Calculated properties

| crystal | symmetry | case | theory | result |
|---|---|---|---|---|
| monoclinic Ga1 In3 P1 Sb3 | No. 8 | (010) facet, film thickness 8.8 Å | r²SCAN | E_surf 0.5 J m⁻² |
| ZnN6 | C2 | As substituting for Zn, 1 in 4 | HSE | calculated HOMO-LUMO gap 2.007 eV; net spin magnetic moment per cell 1 Bohr magnetons; largest atomic spin magnetic moment 0.256 Bohr magnetons |
| orthorhombic Mg3 O8 V2 | No. 64 | - | GGA-PBEsol | ΔEf -2.7 eV per atom |
| NiPo | P63/mmc | - | v2-sregTM | electronic density of states near the Fermi level (within about 0.2 eV) 0.578 states/eV per atom; average Fermi velocity 5.516 10⁵ m/s |